Simulation summary

formula & space group & case & functional & remark & result \\
\hline
Cu2CoSc3 & Cmmm & V_Sc^0 (8-fold site), 24-atom simulation cell & DFT-r2SCAN & - & density of states within about 0.4 eV of the Fermi energy 0.738 states/eV per atom; degree of spin polarisation around E_F -3.88 %; total magnetization of the cell 0.828 Bohr magnetons; maximum spin magnetic moment on a single atom 1.115 Bohr magnetons \\
Pb6S5 & C2/m & - & DFT-PBEsol & - & density of states within about 0.4 eV of the Fermi energy 0.207 states/eV per atom; Voigt–Reuss–Hill shear modulus 19.09 GPa; E_VRH 50.22 GPa; Poisson's ratio (Voigt–Reuss–Hill average) 0.316; polycrystalline longitudinal sound velocity 2.989 km/s; transverse elastic wave velocity in the polycrystal 1.552 km/s \\
Zr3Fe2Ir & P4/mmm & Ag substituting for Ir, 1 in 4 & HSEsol & doubtful: the cell isn't fully relaxed & density of states within about 0.4 eV of the Fermi energy 0.534 states/eV per atom; degree of spin polarisation around E_F -1.59 %; total magnetization of the cell 11.13 Bohr magnetons; maximum spin magnetic moment on a single atom 2.751 Bohr magnetons \\
C15 NbCo2 & Fd-3m & Cu substituting for Nb, 1 in 8 & HSEsol & - & density of states within about 0.4 eV of the Fermi energy 0.455 states/eV per atom; degree of spin polarisation around E_F 5.10 %; total magnetization of the cell 34.97 Bohr magnetons; maximum spin magnetic moment on a single atom 2.225 Bohr magnetons \\
AgSc3Mg2 & P4/mmm & H_i^0, 24-atom simulation cell & DFT-HSE06 & - & density of states within about 0.4 eV of the Fermi energy 0.627 states/eV per atom \\
Al3CoMn2 & P4/mmm & Ge_Al (12-fold site), 1 of 12 replaced & DFT-PBEsol & - & density of states within about 0.4 eV of the Fermi energy 0.527 states/eV per atom; degree of spin polarisation around E_F -28.62 %; total magnetization of the cell 17.49 Bohr magnetons; maximum spin magnetic moment on a single atom 2.208 Bohr magnetons \\
NiWTi2 & P4/mmm & V_W^0, 32-atom simulation cell & mTASK & - & density of states within about 0.4 eV of the Fermi energy 0.848 states/eV per atom \\
MnPd2Te4 & I41/amd & Sb_Te, 1 of 16 replaced & DFT-PBEsol & - & density of states within about 0.4 eV of the Fermi energy 0.640 states/eV per atom; degree of spin polarisation around E_F -12.65 %; total magnetization of the cell 10.21 Bohr magnetons; maximum spin magnetic moment on a single atom 3.045 Bohr magnetons \\
Co4Hf3Si4 & Immm & Co_Hf^0 (6-fold site), 33-atom simulation cell & HISS & - & density of states within about 0.4 eV of the Fermi energy 0.254 states/eV per atom; degree of spin polarisation around E_F -3.52 %; total magnetization of the cell 15.17 Bohr magnetons; maximum spin magnetic moment on a single atom 1.813 Bohr magnetons \\
Sc10Ge3Te3 & P31m & Al_Ge, 1 of 9 replaced & DFT-PBEsol & - & density of states within about 0.4 eV of the Fermi energy 0.801 states/eV per atom \\
Hf2CSe & P63/mmc & - & TM & - & density of states within about 0.4 eV of the Fermi energy 0.214 states/eV per atom \\
SnGeTe3 & P-31m & Sn_Ge^0, 30-atom simulation cell & MS-PBEl & - & density of states within about 0.4 eV of the Fermi energy 0.335 states/eV per atom \\
Hf3Ge2 & P4/mbm & Na substituting for Hf (4-fold site), 1 in 18 & DFT-HSE06 & - & density of states within about 0.4 eV of the Fermi energy 0.421 states/eV per atom \\
GaMn4Ge & Cmcm & - & HISS & - & density of states within about 0.4 eV of the Fermi energy 0.229 states/eV per atom; degree of spin polarisation around E_F 5.27 %; maximum spin magnetic moment on a single atom 4.325 Bohr magnetons \\
AuLaGe & P-6m2 & Zn_Ge, 1 of 12 replaced & DFT-HSE06 & - & density of states within about 0.4 eV of the Fermi energy 0.466 states/eV per atom \\
Ca2Cu3Al & P63/mmc & - & DFT-PBEsol & - & density of states within about 0.4 eV of the Fermi energy 0.489 states/eV per atom; highest zone-center phonon frequency of the computed cell 265.9 cm⁻¹ \\
SnPd5Se & P4/mmm & Pb_Sn, 1 of 4 replaced & rev-vdW-DF2 & - & density of states within about 0.4 eV of the Fermi energy 0.585 states/eV per atom \\
Nb4W3 & P1 & neutral Nb vacancy (site 2 of 4), 35-atom cell & BEEF-vdW & - & density of states within about 0.4 eV of the Fermi energy 0.855 states/eV per atom \\
Ag2RbCsBr6 & I-4m2 & - & PBEsol+D3(BJ) & - & density of states within about 0.4 eV of the Fermi energy 0.264 states/eV per atom \\
Rh2Pd & P-3m1 & Ag substituting for Pd, 1 in 9 & DFT-PBEsol & - & density of states within about 0.4 eV of the Fermi energy 1.528 states/eV per atom \\
Ti3NTe & Cmcm & Zr substituting for Ti (site 2 of 2), 1 in 18 & optB88-vdW & - & density of states within about 0.4 eV of the Fermi energy 0.721 states/eV per atom \\
Ni3RuTi4Si4 & Pm & V_Si^0 (site 4 of 4), 24-atom simulation cell & DFT-PBEsol & - & density of states within about 0.4 eV of the Fermi energy 0.796 states/eV per atom \\
SnAsTe3 & P-1 & - & DFT-PBEsol & - & density of states within about 0.4 eV of the Fermi energy 0.366 states/eV per atom \\
Al4Cu3PdLa2 & C222 & - & optB86b-vdW & - & density of states within about 0.4 eV of the Fermi energy 0.669 states/eV per atom \\